Computed values

* tetragonal BaCaPd (space group P4/nmm, #129), (100) surface: r2SCAN surface formation energy 0.42 J m-2